amorphous Al2O3 with 7.2 OH/nm², reaction O-[C3H9Si]* + MoOF4 → O-MoOF3* + [C3H9Si]F at a full inhibitor layer of (dimethylamino)trimethylsilane (bound by SiMe3(NMe2) + H* → SiC3H9* + C2H7N; 2.7 per nm²), 1.11 nm² cell by r2SCAN+rVV10 (remark: an unconfirmed saddle; one patch of a glass that a learned potential made; the slab has a lower form) => transition-state Si–F distance (reacting atoms) 1.88 Å, transition-state Mo–O distance (reacting atoms) 2.00 Å, transition-state Si–O distance (reacting atoms) 1.96 Å, transition-state Mo–F distance (reacting atoms) 2.06 Å